First-principles data

Re (No. 194), F interstitial, under 1 bar each of HF and H2, if no compound forms
functional: PBEsol on rescaled r2SCAN geometries
remark: not checked against measurements
base-10 logarithm of the solid solubility of fluorine at 100 °C in atoms per matrix atom: -72.2
base-10 logarithm of the solid solubility of fluorine at 400 °C in atoms per matrix atom: -42.2
base-10 logarithm of the solid solubility of fluorine at 800 °C in atoms per matrix atom: -28.2

V (Im-3m), interstitial F, under 1 bar each of HF and H2, if no compound forms
functional: DFT-r2SCAN
remark: not checked against measurements; run without spin, though r2SCAN would give the crystal moments
base-10 logarithm of the solid solubility of fluorine at 100 °C in atoms per matrix atom: -7.8
base-10 logarithm of the solid solubility of fluorine at 400 °C in atoms per matrix atom: -6.2
base-10 logarithm of the solid solubility of fluorine at 800 °C in atoms per matrix atom: -5.4

WC (P-6m2), interstitial F, under 1 bar of F2, if no compound forms
functional: r2SCAN+rVV10 on rescaled r2SCAN geometries
remark: not checked against measurements
base-10 logarithm of the solid solubility of fluorine at 100 °C in atoms per matrix atom: -35.9
base-10 logarithm of the solid solubility of fluorine at 400 °C in atoms per matrix atom: -22.2
base-10 logarithm of the solid solubility of fluorine at 800 °C in atoms per matrix atom: -15.9

ZrSi₂ (No. 63), F interstitial, under 1 bar of F2, if no compound forms
functional: r2SCAN+rVV10 on rescaled r2SCAN geometries
remark: not checked against measurements; beyond the dilute limit, so only a formal value
base-10 logarithm of the solid solubility of fluorine at 100 °C in atoms per matrix atom: 8.2
base-10 logarithm of the solid solubility of fluorine at 400 °C in atoms per matrix atom: 2.5
base-10 logarithm of the solid solubility of fluorine at 800 °C in atoms per matrix atom: 0.0

Hf (No. 194), F interstitial, under 1 bar of F2, if no compound forms
functional: DFT-r2SCAN
remark: not checked against measurements; beyond the dilute limit, so only a formal value
base-10 logarithm of the solid solubility of fluorine at 100 °C in atoms per matrix atom: 48.5
base-10 logarithm of the solid solubility of fluorine at 400 °C in atoms per matrix atom: 25.1
base-10 logarithm of the solid solubility of fluorine at 800 °C in atoms per matrix atom: 14.3

Co (No. 194), F interstitial, ferromagnetic, under 1 bar each of HF and H2, if no compound forms
functional: PBEsol on rescaled RPBE geometries
remark: not checked against measurements
base-10 logarithm of the solid solubility of fluorine at 100 °C in atoms per matrix atom: -66.7
base-10 logarithm of the solid solubility of fluorine at 400 °C in atoms per matrix atom: -39.0
base-10 logarithm of the solid solubility of fluorine at 800 °C in atoms per matrix atom: -26.1